Computed values

compound, space group, system, method, distance from Pb to N (the 3 nearest N) [Å], stretching force constant between Pb and N (the 3 nearest N) [eV/Å²], distance from Pb to N (the 4th nearest N) [Å], stretching force constant between Pb and N (the 4th nearest N) [eV/Å²]
β-Si3N4, P63/m, "Pb on Si's site, neutral", DFT-r2SCAN, 2.04, 16.4, 2.06, 14.8